hexagonal LaScO$_3$ (space group P$\bar{6}$m2, #187), (11$\bar{2}$0) face, 17.8 Å thick film by r2SCAN meta-GGA => electron affinity 3.97 eV
tetragonal CdHg$_2$Zn$_2$Te$_5$ (space group I$\bar{4}$m2, #119), (100) face, 4.5 Å thick film by vdW-DF3-opt2 => electron affinity 3.83 eV
Zn6S5Te (space group C2), (100) surface, 5.8 Å film by r2SCAN meta-GGA => electron affinity 3.46 eV
tetragonal SrNbNO$_2$ (space group I4cm, #108), (100) face, 5.5 Å thick film by vdW-DF2 => electron affinity 1.85 eV